m-hafnium oxide, nearest-neighbor W<sub>Hf</sub>–V<sub>O</sub> pair, O site with 3 Hf ligands, mean bond length 2.08 Å, net spin moment 1 μB when the charge is +3 and 2 μB when it is +2
functional: HISS
remark: the spin is unsure; the pair isn't bound at some charges; the host also self-traps holes; such values missed their lab check
vertical emission energy for radiative capture of a hole by the defect in charge state +2: 2.16 eV
vertical photoionization energy for hole emission from charge state +3: 4.46 eV

CH<sub>3</sub>CHCHC(CH<sub>3</sub>)O adsorbed on the Al-terminated NiAl(100) surface
functional: rev-vdW-DF2
change in zero-point energy upon adsorption: 0.02 eV
q<sub>Bader</sub>(ads): -1.62 e
Δφ on adsorption at 1.0 nm² per adsorbate: -0.44 eV
ω<sub>max</sub> of the adsorbate (harmonic): 3026 cm^-1

tetragonal (P42/nmc) Hf0.25Zr0.75O2 with Sc on 6.25% of the cation sites and compensating vacancies on 1.56% of the O sites, stress-free, one quasi-random Zr23Hf7Sc2O63 cell
functional: LDA
remark: the same calculation in r2SCAN+rVV10 missed its lab check
ΔE relative to the polar Pca2_1 phase: 1.8 meV per formula unit

a-InZnO (In:Zn = 1:5), Zn atom (bonded to 4 O at 1.95 to 2.04 Å), defect-free, melt-quenched sample 4
functional: r2SCAN
remark: such values missed their lab check; a learned potential made the glass
QCC C_Q for Zn-67: 18.1 MHz
quadrupolar asymmetry parameter η<sub>Q</sub>: 0.63

monoclinic gallium oxide, Re<sub>Ga</sub>, charge +3, spin 1/2, on the Ga site with 6 O at a mean 2.00 Å, about Cs symmetry, nucleus: Ga with 4 O at 1.80 to 1.99 Å, 3.44 Å from the atom with the most spin
functional: DD-PBE0 on HSE06 geometries
⁶⁹Ga quadrupole coupling constant: 52.0 MHz
net spin within the atom's Voronoi cell: 0.000 electrons

zirconium nitride (ZrN) in Fm-3m, no. 225, Ge hopping between interstitial positions
functional: r2SCAN
remark: not checked against measurements
migration barrier in all three dimensions: 3.13 eV
highest saddle-point energy along the Ge diffusion path relative to bulk Ge: 11.23 eV

Ru(0001) surface with a (2×2) overlayer of O in hcp hollows at 0.25 ML coverage, band of the umbrella of CH3 bonded to In (2 modes per cell) at the reacting site after the step InMe3 → InMe2* + Me*, 1.0 nm² per periodic cell
functional: rev-vdW-DF2
remark: not checked against measurements; the product may have lower forms
IR intensity per cell with the field normal to the surface: 0.0 km/mol

Si–H bond cleavage in the silicon cluster model Si(SiH<sub>3</sub>)F<sub>2</sub>-H by NH<sub>2</sub>O⁻ in aqueous solution, microsolvated by 3 extra waters, 1 mol/L etchant, associative route
functional: B3LYP-D4/C-PCM
remark: this method missed its lab check
Gibbs free energy at 25 °C of the upper point relative to the lower point (points taken from the ωB97M-V barrier): 71.7 kJ/mol

regular C-C bond with added H and OH near the interface of SiO2 on the polar faces of 4H-SiC (model 4), 4H-SiC(0001) Si-face/SiO<sub>2</sub>, interface no. 1, 1.1 Å on the semiconductor side
functional: HSE06
remark: one site in one model; the defect moves or rebonds away from this site; its depth differs with its charge; this method missed its lab check
C-13 Fermi-contact coupling constant of the atom with the highest spin density, charge state +1: 156.4 MHz

4H-silicon carbide, P substitutional on Si paired with a vanadium substitutional on Si, S = 1 defect in 4H, Q = 0, occupying two Si_k sites, ~C1 symmetry
functional: PBEsol on HSE06 geometries
total spin population on the C atoms: 0.09 electrons
total spin population on the P atoms: 0.02 electrons
total spin population on the Si atoms: 0.20 electrons
total spin population on the V atoms: 1.69 electrons

monoclinic (P21/c) ZrO2 with Nd on 6.25% of the cation sites and compensating vacancies on 1.56% of the O sites, clamped to the polar phase's (001) plane at 0% biaxial strain, in its own lowest orientation, one quasi-random Zr30Nd2O63 cell
functional: r2SCAN
remark: not checked against measurements
total energy difference with respect to the Pca2_1 ferroelectric film: -22.4 meV per formula unit

hafnium carbide (HfC) in Fm-3m, no. 225, vacancy-mediated In diffusion, Hf-site species + V_Hf pair, chemical-potential range cut off by elemental precipitation or spontaneous vacancies, stability against other compounds not imposed
functional: PBEsol on r2SCAN geometries
remark: the same calculation in r2SCAN missed its lab check; a lower resting form isn't counted; a lower path may be missing; diffusion in real samples may be far faster
Hf-rich activation energy for diffusion via equilibrium vacancies: 11.23 eV
C-rich activation energy for diffusion via equilibrium vacancies: 10.01 eV

beta-silicon nitride, nearest-neighbor Hf<sub>Si</sub>–V<sub>N</sub> pair, charge -2, spin 1/2, on the N site with 3 Si at a mean 1.74 Å, about Cs symmetry, nucleus: Hf with 3 N at 2.06 to 2.07 Å, part of the defect and with the most spin
functional: r2SCAN on HSE06 geometries
remark: hardly checked against measurements for such a metal; the orbital term is left out, and may be large; the isotropic part lacks core polarization
isotropic component of the ¹⁷⁷Hf hyperfine tensor: 4.13 MHz
dipolar ¹⁷⁷Hf hyperfine coupling constant T (A∥ = a<sub>iso</sub> + 2T): 14.9 MHz

a-InGaO (In:Ga = 1:2), O atom (bonded to 2 In and 2 Ga; 3.34 Å from the defect) at interstitial H (charge -1; as a hydroxyl; nearest metals Ga at 2.3 Å, In at 2.5 Å, In at 2.5 Å, In at 2.8 Å and Ga at 3.1 Å)
functional: r2SCAN
remark: such values missed their lab check; a learned potential made the glass; metals trap two of the electrons, and in HSE06 such forms are almost never as stable as charge +1; includes a lasting rearrangement of the glass; the sign means little, as η is near 1
¹⁷O quadrupole coupling C_Q (eQV_zz/h): 2.03 MHz
quadrupolar asymmetry parameter η<sub>Q</sub>: 0.94

reaction Ir(MeCp)(chd)* → Ir(chd)* + (MeCp)* on Ir(211) precovered with 7.7 NH per nm², 1.82 nm² cell, chd: 1,3-cyclohexadiene
functional: rev-vdW-DF2
remark: this method missed its lab check on clean surfaces' barriers; the barrier may be far too high, as the path may not begin at the reactant's lowest pose
transition-state energy relative to the gas-phase reactant: -1.14 eV

a-InZnO (In:Zn = 1:2), O atom (of a hydroxyl; neighbours Zn at 2.07 Å (which has 4 O), In at 2.17 Å (5 O), Zn at 2.21 Å (4 O); H at 0.974 Å; 0.97 Å from the defect) at an O vacancy holding two H (charge +2; as one H on metal and a hydroxyl; the missing O was bonded to 2 In and 2 Zn; nearest metals In at 2.1 Å, Zn at 2.1 Å, Zn at 2.4 Å, In at 2.8 Å and Zn at 3.0 Å)
functional: LAK on r2SCAN geometries
remark: such values missed their lab check; a learned potential made the glass
¹⁷O quadrupole coupling C_Q (eQV_zz/h): -6.49 MHz
quadrupolar asymmetry parameter η<sub>Q</sub>: 0.19

a-GaZnO (Ga:Zn = 1:1), O atom (bonded to 2 Ga and 1 Zn at 1.79 to 2.11 Å), defect-free, melt-quenched sample 5
functional: r2SCAN
remark: such values missed their lab check; a learned potential made the glass
¹⁷O quadrupole coupling C_Q (eQV_zz/h): 5.69 MHz
quadrupolar asymmetry parameter η<sub>Q</sub>: 0.19

diamond(100)-(2×1), with one H on each dimer atom, after adsorbing 7.9 O per nm², reaction H2O(g) → O(surface) + H2(g), 1.01 nm² slab cell
functional: r2SCAN+rVV10
remark: this method missed its lab check on metals
avg. reaction energy, zero to current coverage: 0.61 eV

wurtzite aluminum nitride, nearest-neighbor Ge<sub>Al</sub>–Sc<sub>Al</sub> pair, net charge +1 e
functional: r2SCAN
remark: such values missed their lab check, which had only other elements
ΔE<sub>B</sub>(Al 2p) w.r.t. perfect bulk (initial-state approx., 1 atom, 2.7 Å from defect center): 0.55 eV
ΔE<sub>B</sub>(Al 2p) w.r.t. perfect bulk (initial-state approx., 1 atom, 3.4 Å from defect center): 0.56 eV
aluminum 2p initial-state core-level shift (CLS) in binding energy with respect to the pristine crystal, for the one atom with the lower value among 2 inequivalent types 3.5 Å from the center of the defect: 0.37 eV
initial-state Al 2p core-level binding energy shift relative to the pristine crystal for an atom 3.5 Å from the defect center (higher value of 2 inequivalent site types at that distance): 0.57 eV
aluminum 2p initial-state core-level shift (CLS) in binding energy with respect to the pristine crystal, for the one atom with the lower value among 2 inequivalent types 4.1 Å from the center of the defect: 0.32 eV
average initial-state Al 2p core-level shift (CLS, binding-energy scale) from pristine bulk for 3 atoms in the shell 4.1 Å from the defect center, higher in value of the shell's 2 environments: 0.55 eV

aqueous conversion of [Fe(C3H2O4)2(H2O)2]²⁻ (octahedral, quintet, ligand bound by 4 carboxyl O) to [Fe(C3H2O4)2]²⁻ (tetrahedral, quintet, ligand bound by 4 carboxyl O), balanced by liquid water; ligand, in any protonation state: malonate
functional: r2SCAN-D4/SMD//B3LYP-D4 with no outer waters
remark: not checked against measurements
ΔG°(25 °C): 11.8 kJ/mol

gas-phase abstraction Ru(acac)2(CO)2 + OH → Ru(CH3C(O)CHC(CH2)O)(acac)(CO)2 + H2O, acac: acetylacetonate
functional: transition-state theory with Eckart tunneling on ωB97M-V//ωB97X-D3(BJ)
remark: not checked against measurements; overstated, as the saddle lies below the reactants
log10 of the reaction efficiency k/k<sub>coll</sub> at 100 °C in the high-pressure limit: -3.5
log10 of the reaction efficiency k/k<sub>coll</sub> at 200 °C in the high-pressure limit: -3.7
log10 of the reaction efficiency k/k<sub>coll</sub> at 300 °C in the high-pressure limit: -3.8
log10 of the reaction efficiency k/k<sub>coll</sub> at 400 °C in the high-pressure limit: -3.8

a shorted capacitor of polar (Pca21) Hf0.5Zr0.5O2 (001) between IrAl(110) electrodes, 8 cation planes thick, ordered alloy, CsCl-type IrAl strained to fit the film, abrupt single-domain model, polarization counted from cubic fluorite, polarized from bottom to top, with one O moved from the film's outermost layer into the electrode at the top interface, one per 79 Å², neutral cell
functional: r2SCAN+rVV10
remark: not checked against measurements; an electrode reconstructed; the defect may be spread over several sites
nearest Al distance from the moved O, relaxed geometry: 1.79 angstrom

monolayer MoS2, with one top S in 16 missing, reaction AlMe3 → AlMe2* + Me* (dissociative adsorption), 1.40 nm² cell
functional: RPBE//r2SCAN+rVV10
remark: r2SCAN+rVV10 missed its lab check on barriers; a spin crossing wasn't calculated; a structure isn't fully relaxed; its electronic state is in doubt; the path was followed in a higher electronic state
activation energy from the adsorbed state: 1.98 eV
energy of the transition state above the separated reactants: 2.28 eV
reverse reaction barrier: 0.08 eV
overall energy barrier (largest rise from any state to a later one): 2.28 eV

bare (111) slab of bixbyite-phase In<sub>2</sub>O<sub>3</sub>, F atom (in F5Mo; bonded to Mo, and to In of the surface; F-Mo 2.07 Å, F-surface In 2.17 Å) of reacted MoF6 (split into F5MoO (with O from the slab, on In) and F (on In)), coverage = 0.56/nm2
functional: PBEsol ΔSCF on r2SCAN+rVV10 geometries
remark: its lab check passed, but had no case like this; other products may be lower
F 1s binding energy (referenced to the vacuum level of the adsorbate-free surface, calibrated to one measured line): 690.07 eV

[Cu(C<sub>6</sub>H<sub>5</sub>N<sub>3</sub>)<sub>2</sub>(H<sub>2</sub>O)<sub>4</sub>]2+ (solvent: water), octahedral, doublet, ligand bound by 2 ring N, protonated at ring N ×2; ligand, in any protonation state: benzotriazole
functional: ωB97M-V/SMD//B3LYP-D4 with no outer waters
orbital energy of the HOMO: -9.362 eV
LUMO eigenvalue (state may have diffuse character): -0.883 eV
ΔG<sub>solv</sub> (implicit solvent): -715.5 kJ/mol
electric dipole moment with respect to the center of mass: 5.09 D

α-alumina in R-3c, no. 167, Cu<sub>i</sub>, overall spin moment 0 μB when the defect charge is +1, 1 μB when it is 0
functional: HISS
remark: one charge is never the lowest (negative U); such values missed their lab check
E(q = +1, R<sub>eq</sub> of q = 0) − E(q = +1, R<sub>eq</sub> of q = +1): 2.20 eV
mean number of phonons emitted (Huang–Rhys factor) on relaxing in charge state +1 from the charge 0 geometry: 43
accepting-mode phonon energy ħΩ for charge state +1, along the +1/0 configuration coordinate: 46 meV
accepting-mode phonon energy ħΩ for charge state 0, along the +1/0 configuration coordinate: 47 meV
free-to-bound emission linewidth at 0 K (hole capture in charge state 0): 0.78 eV

one F atom replacing one O atom in a-InGaZnO<sub>4</sub>, oxygen site, original nearest neighbors: Ga 1.83 Å, Zn 1.93 Å, Zn 1.96 Å
functional: r2SCAN
remark: a learned potential made the glass; not checked against measurements; one site in one model; one of its charges may have a lower form; the ion has left its site, so it's more like an interstitial near a neutral vacancy; includes a lasting rearrangement of the glass
(1+/1-) thermodynamic transition level below the conduction band edge: -1.21 eV

zinc-blende Si<sub>0.5</sub>Ge<sub>0.5</sub> in F-43m, no. 216, nearest-neighbor P<sub>Ge</sub>–Sb<sub>Si</sub> pair, an ordered alloy, charge +1, spin 1/2, about C3v symmetry, nucleus: Sb with 3 Ge at 2.61 Å and 1 P at 2.76 Å, part of the defect, 2.76 Å from the atom with the most spin
functional: PBEsol on HSE06 geometries
remark: the isotropic part lacks core polarization; in a test radical the isotropic part was over 25% off the all-electron value
isotropic part of the ¹²¹Sb hyperfine tensor: 2462 MHz
axial component (A∥ − A<sub>iso</sub>)/2 of the antimony-121 hyperfine tensor: 97.2 MHz

SiMe2(NMe2)2 adsorbed on a free monolayer of WS2, associative (non-dissociative) adsorption at 0.72 nm⁻²
functional: ωB97M-V//r2SCAN+rVV10
remark: not checked against measurements
ΔE<sub>ads</sub> (negative means binding): -0.67 eV

the reaction Si(CH3)(N(C(CH3)(NCH(CH3)2))(CH(CH3)2))* → SiN(C(CH3)(NCH(CH3)2))(CH(CH3)2)* + CH3* on Co(0001)
functional: r2SCAN+rVV10//rev-vdW-DF2
remark: not checked against measurements; its magnetic state may differ from rev-vdW-DF2's
ΔE of reaction with adsorbates at infinite separation: 0.07 eV

a shorted capacitor of polar (Pca21) Hf0.5Zr0.5O2 (111) between Rh(111) electrodes, 6 cation planes thick, ordered alloy, fcc Rh strained to fit the film, abrupt single-domain model, polarization counted from cubic fluorite, polarized from bottom to top, with one O vacancy just above cation plane 4 from the bottom (by its place in the cubic fluorite), on a site that is threefold in the bulk, one per 45 Å², neutral cell
functional: PBEsol with a finer k-mesh on r2SCAN+rVV10 geometries
remark: not checked against measurements; includes a local reversal of the film's polarization; the defect may be spread over several sites; includes a change in the film far from the defect; includes a slide or shear of the stack; includes the electrode's rearranging
defect formation energy of the vacancy (chemical potential from O<sub>2</sub> at 0 K, no correction applied): 4.47 eV

rutile tin dioxide, nearest-neighbor N<sub>O</sub>–Zn<sub>Sn</sub> pair, global-minimum configuration found for each charge state
functional: DD-r2SCAN
remark: the supercell may bias an open shell's anisotropy; not checked against measurements
minimum principal component of the elastic dipole tensor for q = 0 (positive = expansive): -0.6 eV
middle principal value of the elastic dipole tensor P<sub>ij</sub> at q = 0 (positive = expands the crystal): 5.7 eV
P<sub>1</sub> in the 0 charge state (elastic dipole principal values ordered P<sub>1</sub> ≥ P<sub>2</sub> ≥ P<sub>3</sub>, positive for dilatation of the crystal): 11.9 eV